First-principles data

* amorphous oxide with a metal composition of In:Ga:Zn = 1:1:2, Zn atom (bonded to 4 O; 3.89 Å from the defect) at an O vacancy holding two H (charge 0; as two H on metals; the missing O was bonded to 1 In, 1 Ga and 2 Zn; nearest metals In at 2.1 Å, Zn at 2.1 Å, Zn at 2.1 Å, Ga at 2.5 Å and Zn at 3.4 Å): DFT (r2SCAN) (remark: not checked against measurements; a learned potential made the glass; with the core hole its sign may differ) initial-state Zn 1s core-level binding energy shift relative to the Zn average in the defect-free film 0.00 eV, initial-state contribution to the Zn 1s binding energy shift, referenced to the same atom with no defect present 0.08 eV
* amorphous In-Zn-O with In:Zn = 2:1, Zn atom (bonded to 4 O; 3.00 Å from the defect) at an O vacancy holding one H (charge -1; as H on metal; the missing O was bonded to 3 In; nearest metals In at 1.9 Å, In at 2.0 Å, In at 2.7 Å, Zn at 3.0 Å and Zn at 3.1 Å): DFT (r2SCAN) (remark: not checked against measurements; a learned potential made the glass; it may ionize in a larger cell; metals trap two of the electrons, and in HSE06 such forms are almost never as stable as charge +1; without the cell's charged background, about 0.2 eV higher per unit of positive charge; with the core hole its sign may differ) initial-state Zn 1s core-level binding energy shift relative to the Zn average in the defect-free film -0.23 eV, initial-state contribution to the Zn 1s binding energy shift, referenced to the same atom with no defect present 0.07 eV
* amorphous Ga-Zn-O with Ga:Zn = 1:2, Zn atom (with a share of the trapped electrons; neighbours O at 1.95, 1.96 and 2.07 Å; nearest metal Zn at 2.45 Å; 1.98 Å from the defect) at an O vacancy holding one H (charge -1; as H on metal; the missing O was bonded to 1 Ga and 3 Zn; nearest metals Zn at 1.7 Å, Ga at 1.9 Å, Zn at 1.9 Å, Zn at 2.0 Å and Zn at 3.5 Å): DFT (r2SCAN) (remark: not checked against measurements; a learned potential made the glass; it may ionize in a larger cell; metals trap two of the electrons, and in HSE06 such forms are almost never as stable as charge +1; without the cell's charged background, about 0.2 eV higher per unit of positive charge; with the core hole its sign may differ) initial-state Zn 1s core-level binding energy shift relative to the Zn average in the defect-free film 0.14 eV, initial-state contribution to the Zn 1s binding energy shift, referenced to the same atom with no defect present 0.31 eV
* amorphous Ga-Zn-O with Ga:Zn = 1:5, Zn atom (bonded to 4 O; 2.83 Å from the defect) at interstitial H (charge -1; as a hydroxyl; nearest metals Zn at 2.4 Å, Zn at 2.5 Å, Zn at 2.6 Å, Zn at 2.6 Å and Zn at 2.8 Å): DFT (r2SCAN) (remark: not checked against measurements; a learned potential made the glass; it may ionize in a larger cell; metals trap two of the electrons, and in HSE06 such forms are almost never as stable as charge +1; includes a lasting rearrangement of the glass; without the cell's charged background, about 0.2 eV higher per unit of positive charge; with the core hole its sign may differ) initial-state Zn 1s core-level binding energy shift relative to the Zn average in the defect-free film 0.24 eV, initial-state contribution to the Zn 1s binding energy shift, referenced to the same atom with no defect present -0.07 eV
* amorphous Ga-Zn-O with Ga:Zn = 2:1, Zn atom (bonded to 4 O; 3.28 Å from the defect) at an O vacancy holding two H (charge +2; as one H on metal and a hydroxyl; the missing O was bonded to 2 Ga and 2 Zn; nearest metals Ga at 1.9 Å, Zn at 1.9 Å, Ga at 2.4 Å, Zn at 2.5 Å and Zn at 3.3 Å): DFT (r2SCAN) (remark: not checked against measurements; a learned potential made the glass; without the cell's charged background, about 0.2 eV higher per unit of positive charge; with the core hole its sign may differ) initial-state Zn 1s core-level binding energy shift relative to the Zn average in the defect-free film 0.05 eV, initial-state contribution to the Zn 1s binding energy shift, referenced to the same atom with no defect present 0.02 eV
* amorphous In-Zn-O with In:Zn = 1:2, Zn atom (bonded to 5 O; to 4 O without the defect; 2.23 Å from the defect) at interstitial H (charge -1; as a hydroxyl; nearest metals Zn at 2.2 Å, Zn at 2.4 Å, Zn at 2.5 Å, In at 2.7 Å and In at 2.7 Å): DFT (r2SCAN) (remark: not checked against measurements; a learned potential made the glass; metals trap two of the electrons, and in HSE06 such forms are almost never as stable as charge +1; includes a lasting rearrangement of the glass; without the cell's charged background, about 0.2 eV higher per unit of positive charge; with the core hole its sign may differ) initial-state Zn 1s core-level binding energy shift relative to the Zn average in the defect-free film -0.11 eV, initial-state contribution to the Zn 1s binding energy shift, referenced to the same atom with no defect present -0.15 eV
* amorphous In-Ga-Zn oxide (In:Ga:Zn = 2:1:3), Zn atom (bonded to 3 O and 1 H; to 4 O without the defect; 1.73 Å from the defect) at an O vacancy holding one H (charge -1; as H on metal; the missing O was bonded to 1 Ga and 3 Zn; nearest metals Ga at 1.8 Å, Zn at 1.9 Å, Zn at 2.5 Å, Zn at 2.9 Å and Zn at 3.3 Å): DFT (r2SCAN) (remark: not checked against measurements; a learned potential made the glass; it may ionize in a larger cell; metals trap two of the electrons, and in HSE06 such forms are almost never as stable as charge +1; without the cell's charged background, about 0.2 eV higher per unit of positive charge; with the core hole its sign may differ) initial-state Zn 1s core-level binding energy shift relative to the Zn average in the defect-free film 0.30 eV, initial-state contribution to the Zn 1s binding energy shift, referenced to the same atom with no defect present 0.65 eV
* amorphous In-Zn oxide (In:Zn = 1:3), Zn atom (bonded to 4 O; 3.64 Å from the defect) at interstitial H (charge +1; as a hydroxyl; nearest metals Zn at 2.3 Å, Zn at 2.5 Å, In at 2.6 Å, In at 2.9 Å and Zn at 2.9 Å): DFT (r2SCAN) (remark: not checked against measurements; a learned potential made the glass; includes a lasting rearrangement of the glass; without the cell's charged background, about 0.2 eV higher per unit of positive charge; with the core hole its sign may differ) initial-state Zn 1s core-level binding energy shift relative to the Zn average in the defect-free film -0.22 eV, initial-state contribution to the Zn 1s binding energy shift, referenced to the same atom with no defect present 0.09 eV
* amorphous In-Zn-O with In:Zn = 1:1, Zn atom (bonded to 4 O; 3.16 Å from the defect) at an O vacancy with one H 3.6 Å away (charge -1; as H on metal; the missing O was bonded to 1 In and 3 Zn; the metals nearest to the vacant site are In at 2.0 Å, Zn at 2.1 Å, In at 2.4 Å, In at 2.6 Å and Zn at 3.1 Å): DFT (r2SCAN) (remark: not checked against measurements; a learned potential made the glass; it may ionize in a larger cell; metals trap two of the electrons, and in HSE06 such forms are almost never as stable as charge +1; without the cell's charged background, about 0.2 eV higher per unit of positive charge; with the core hole its sign may differ) initial-state Zn 1s core-level binding energy shift relative to the Zn average in the defect-free film 0.19 eV, initial-state contribution to the Zn 1s binding energy shift, referenced to the same atom with no defect present 0.19 eV
* amorphous oxide with a metal composition of In:Ga:Zn = 5:1:6, Zn atom (bonded to 4 O; 3.08 Å from the defect) at an O vacancy holding two H (charge +2; as one H on metal and a hydroxyl; the missing O was bonded to 1 In and 2 Zn; nearest metals Zn at 1.9 Å, Zn at 2.0 Å, In at 2.2 Å, Zn at 2.7 Å and Zn at 3.1 Å): DFT (r2SCAN) (remark: not checked against measurements; a learned potential made the glass; without the cell's charged background, about 0.2 eV higher per unit of positive charge; with the core hole its sign may differ) initial-state Zn 1s core-level binding energy shift relative to the Zn average in the defect-free film 0.10 eV, initial-state contribution to the Zn 1s binding energy shift, referenced to the same atom with no defect present -0.17 eV
* amorphous In-Zn oxide (In:Zn = 1:5), Zn atom (bonded to 5 O; 3.75 Å from the defect) at an O vacancy (charge 0; the missing O was bonded to 1 In and 3 Zn; nearest metals Zn at 1.7 Å, Zn at 1.9 Å, Zn at 2.0 Å, In at 2.6 Å and Zn at 3.1 Å): DFT (r2SCAN) (remark: not checked against measurements; a learned potential made the glass; it may ionize in a larger cell; with the core hole its sign may differ) initial-state Zn 1s core-level binding energy shift relative to the Zn average in the defect-free film 0.05 eV, initial-state contribution to the Zn 1s binding energy shift, referenced to the same atom with no defect present 0.12 eV
* amorphous In-Ga-Zn oxide (In:Ga:Zn = 3:1:1), Zn atom (bonded to 4 O; 3.85 Å from the defect) at an O vacancy (charge 0; the missing O was bonded to 2 In and 2 Zn; nearest metals Zn at 1.6 Å, Zn at 1.8 Å, In at 1.8 Å, In at 2.5 Å and Zn at 3.7 Å): DFT (r2SCAN) (remark: not checked against measurements; a learned potential made the glass; with the core hole its sign may differ) initial-state Zn 1s core-level binding energy shift relative to the Zn average in the defect-free film -0.33 eV, initial-state contribution to the Zn 1s binding energy shift, referenced to the same atom with no defect present 0.00 eV
* amorphous In-Ga-Zn oxide (In:Ga:Zn = 1:3:6), Zn atom (bonded to 4 O; 3.91 Å from the defect) at an O vacancy holding two H (charge 0; as two H on metals; the missing O was bonded to 2 Ga and 1 Zn; nearest metals Ga at 1.8 Å, Ga at 1.9 Å, Zn at 2.5 Å, Ga at 2.6 Å and Zn at 3.2 Å): DFT (r2SCAN) (remark: not checked against measurements; a learned potential made the glass; with the core hole its sign may differ) initial-state Zn 1s core-level binding energy shift relative to the Zn average in the defect-free film 0.20 eV, initial-state contribution to the Zn 1s binding energy shift, referenced to the same atom with no defect present -0.06 eV
* amorphous Ga-Zn oxide (Ga:Zn = 1:1), Zn atom (bonded to 4 O; 3.64 Å from the defect) at interstitial H (charge -1; as H on metal; nearest metals Zn at 1.7 Å, Zn at 1.8 Å, Zn at 2.3 Å, Zn at 2.4 Å and Zn at 2.7 Å): DFT (r2SCAN) (remark: not checked against measurements; a learned potential made the glass; usually not the lowest form at this charge; includes a lasting rearrangement of the glass; without the cell's charged background, about 0.2 eV higher per unit of positive charge; with the core hole its sign may differ) initial-state Zn 1s core-level binding energy shift relative to the Zn average in the defect-free film -0.32 eV, initial-state contribution to the Zn 1s binding energy shift, referenced to the same atom with no defect present -0.35 eV
* amorphous oxide with a metal composition of In:Ga:Zn = 3:1:2, Zn atom (bonded to 4 O; to 5 O without the defect; 2.66 Å from the defect) at an O vacancy with one H 4.0 Å away (charge -1; as H on metal; the missing O was bonded to 2 In and 2 Zn; the metals nearest to the vacant site are In at 1.3 Å, In at 1.7 Å, In at 2.8 Å, Zn at 3.8 Å and Ga at 3.8 Å): DFT (r2SCAN) (remark: not checked against measurements; a learned potential made the glass; metals trap two of the electrons, and in HSE06 such forms are almost never as stable as charge +1; without the cell's charged background, about 0.2 eV higher per unit of positive charge; with the core hole its sign may differ) initial-state Zn 1s core-level binding energy shift relative to the Zn average in the defect-free film 0.30 eV, initial-state contribution to the Zn 1s binding energy shift, referenced to the same atom with no defect present 0.27 eV
* amorphous In-Ga-Zn oxide (In:Ga:Zn = 2:3:1), Zn atom (neighbours O at 1.92, 1.93, 1.98 and 2.08 Å; nearest metal Ga at 2.84 Å), defect-free, quenched sample 6: DFT (r2SCAN) (remark: not checked against measurements; a learned potential made the glass) initial-state Zn 1s core-level binding energy shift relative to the Zn average in the defect-free film 0.14 eV